DFT results

- ScZnAl2 (P4/mmm): r2SCAN bulk modulus 91 GPa
- antiperovskite TlSc$_{3}$C: r2SCAN bulk modulus 105 GPa